Computed values

With r2SCAN+rVV10 on rescaled r2SCAN geometries, we obtain for the V_Si–Br complex in Mo₃Si [Pm-3n] (remark: not checked against measurements; the small cell strains the interstitial, raising its energy) a common logarithm of the vacancy content per matrix atom that puts half of the Br in Br–vacancy complexes at 100 °C of -114.5, a common logarithm of the vacancy content per matrix atom that puts half of the Br in Br–vacancy complexes at 400 °C of -63.9 and a common logarithm of the vacancy content per matrix atom that puts half of the Br in Br–vacancy complexes at 800 °C of -40.4.